compound, space group, method, linear dichroism at the S 1s absorption edge [Mb], redshift of the first sulfur K-edge peak from the conduction band onset by the Bethe-Salpeter equation [eV]
SF4, "Fdd2, no. 43", BSE on r²SCAN, 1.57, 7.3
(SF3)(BF4), "R3m, no. 160", BSE on r²SCAN, 2.12, 7.9